Q: What does rev-vdW-DF2 give for GaF3 on the bare copper (111) surface (molecular adsorption, coverage 1.14 nm⁻²)?
A: The shortest bond length between an Ga atom of the adsorbate and an Cu atom of the surface is 2.38 Å.